| compound | case | theory | remark | result |
|---|---|---|---|---|
| amorphous In-Ga-Zn-O (In:Ga:Zn = 10:1:1) | O atom (bonded to 3 In and 1 Zn; 3.21 Å from the defect) at interstitial H (charge -1; as a hydroxyl; nearest metals In at 2.3 Å, Zn at 2.4 Å, In at 2.5 Å, In at 2.7 Å and In at 2.9 Å) | LAK on r²SCAN geometries | such values missed their lab check; a learned potential made the glass; it may ionize in a larger cell; metals trap two of the electrons, and in HSE06 such forms are almost never as stable as charge +1; includes a lasting rearrangement of the glass; the sign means little, as η is near 1 | ¹⁷O quadrupole coupling C_Q (eQV_zz/h) -2.84 MHz |
| amorphous Ga-Zn oxide (Ga:Zn = 1:1) | O atom (bonded to 1 Ga and 3 Zn; to 2 Ga and 1 Zn without the defect; 3.22 Å from the defect) at interstitial H (charge -1; as a hydroxyl; nearest metals Zn at 2.4 Å, Ga at 2.5 Å, Ga at 2.6 Å, Zn at 2.7 Å and Ga at 3.0 Å) | r2SCAN | such values missed their lab check; a learned potential made the glass; metals trap two of the electrons; includes a lasting rearrangement of the glass | ¹⁷O quadrupole coupling C_Q (eQV_zz/h) 3.39 MHz; electric field gradient asymmetry parameter 0.82 |